Simulation summary

Compound  Symmetry  System  Theory  Conduction band minimum below the vacuum level [eV]
Ga2NAs  R3m  (11-20) surface, 3.6 Å film  GGA-PBE  3.51